First-principles data

a-InGaZnO (In:Ga:Zn = 2:1:2), O atom (bonded to 2 Ga and 1 Zn at 1.83 to 1.96 Å), pristine, quenched model 7
functional: r2SCAN meta-GGA
remark: such values missed their lab check; a learned potential made the glass
¹⁷O quadrupolar coupling constant C_Q: 4.87 MHz
η_Q: 0.76

α-cristobalite SiO₂(101) with a single-silanol density of 4.9 nm⁻², band of the antisymmetric deformation of CH3 bonded to Si (6 modes per cell) at the reacting site before the step O-SiMe3* + InMe3 → O-InMe2* + SiMe4 (earlier: SiMe3(NMe2) binds at O-H and loses NMe2 as HNMe2), cell area 1.6 nm²
functional: DFT (PBEsol)
remark: such values missed their lab check in r2SCAN+rVV10
intensity-weighted mean harmonic frequency: 1388 1/cm

anatase TiO₂ co-doped with 1 Gd and 1 Ta on Ti sites per 16 formula units, energetically preferred among sampled configurations, mechanically free, P1 structure
functional: HSE06 on r2SCAN+rVV10 geometries
remark: not checked against measurements; 4f levels left out
calculated bandgap: 3.69 eV

hafnium zirconate (space group Pc), Co replacing Hf, polar orthorhombic phase, Hf and Zr in alternate (001) planes, charge -3, spin 1, about C1 symmetry, nucleus: O with 2 Zr at 1.97 to 2.04 Å, 1 Co at 2.02 Å and 1 Hf at 2.88 Å, 2.02 Å from the atom with the most spin
functional: r2SCAN on HSE06 geometries
remark: the sign means little, as η is near 1
e²qQ/h for ¹⁷O: -1.71 MHz

Zr (space group P63/mmc), Ag on Zr's site at the prismatic ⟨a⟩ edge dislocation, Burgers vector 1/3⟨11-20⟩, line along [0001], glide plane (1-100), one defect per 10.2 Å of line
functional: RPBE on PBEsol geometries
remark: the same calculation in r2SCAN missed its lab check in other metals
binding energy to the dislocation (positive = attractive): 0.54 eV

an antiparallel bilayer of Sb2Te3 in AbCaB CbAcB stacking, sites lettered from the bottom, anions in capitals
functional: HSE06 on r2SCAN+rVV10 geometries
remark: not checked against measurements
valence-band maximum (VBM) aligned to the vacuum above the slab (at a fraction 0.09 of the Γ→M line): -4.953 eV
wavefunction weight on layer 1 from the bottom at the valence band edge E_v: 50 %
wavefunction weight on layer 2 from the bottom at the valence band edge E_v: 50 %
conduction band edge at Γ with respect to the vacuum level above the slab: -4.162 eV
proportion of the conduction-band-edge state localised in layer 1 from the bottom: 48 %
proportion of the conduction-band-edge state localised in layer 2 from the bottom: 52 %

an O vacancy near the interface of amorphous HfO2 on amorphous SiO2 (model 2), 1.8 Å into the amorphous HfO2 from interface 1, total charge 0, reaction: among the atoms of the O vacancy + H2, a step that breaks Hf-O, Hf-O, Hf-H, Hf-H, Hf-O and Hf-O and forms Hf-H, Hf-H, Hf-O and Hf-H
functional: RPBE
remark: one path at one site in one model; not checked against measurements
E_FS − E_IS: -0.58 eV

θ-aluminum(III) oxide, defect pair of Mg replacing Al and Si replacing Al, most stable geometry for each charge state
functional: DD-r2SCAN
remark: not checked against measurements
lowest eigenvalue of the elastic dipole tensor in charge state 0 (positive for lattice expansion): 0.4 eV
second-largest principal component of the elastic dipole tensor for charge state 0 (positive if the defect expands the lattice): 4.8 eV
largest eigenvalue of the defect force-dipole tensor at charge 0 (positive when the defect expands the lattice): 5.9 eV